PBEsol on HSE06 geometries predicts that a Ca-on-Hf substitution paired with a C-on-O substitution (CaHf–CO) in monoclinic HfO2 (space group P21/c, #14) (charge -1, spin 1/2, on the O site with 3 Hf at a mean 2.08 Å, about C1 symmetry, nucleus: O with 4 Hf at 2.11 to 2.23 Å, 2.69 Å from the atom with the most spin) has an isotropic ¹⁷O hyperfine coupling a of -4.77 MHz, an axial ¹⁷O hyperfine coupling b (A∥ = a + 2b) of -2.04 MHz, a quadrupole coupling eQVzz/h of ¹⁷O of -0.83 MHz and a net spin on the atom (in its Voronoi cell) of 0.014 electrons.

DFT-HSE06 predicts that a vacancy on the Ga sublattice paired with a Ti-on-Ga substitution (VGa–TiGa) in beta-Ga2O3 (space group C2/m, #12) (charge +1, spin 1/2, on the Ga site with 4 O at a mean 1.84 Å and the Ga site with 4 O at a mean 1.84 Å, about C2 symmetry, nucleus: O with 2 Ga at 1.98 to 1.99 Å, with the most spin, mean of 2 alike) (remark: the ground state is unsure; may be spin-contaminated) has an isotropic ¹⁷O hyperfine coupling a of -44.3 MHz, an axial ¹⁷O hyperfine coupling b (A∥ = a + 2b) of -136 MHz, a quadrupole coupling eQVzz/h of ¹⁷O of -15.0 MHz, a field-gradient asymmetry η of 0.29, a net spin on the atom (in its Voronoi cell) of 0.943 electrons and a net s spin on the atom (in its PAW sphere) of 0.013 electrons.